DFT results

Calculations on a (110)-oriented Ca3In4Mg surface (P4/mmm) (7.9 Å thick film) with r²SCAN (remark: doubtful: the cell's symmetry or starting geometry may have kept it from a lower structure) yield a surface energy per unit area of 0.63 J/m^2.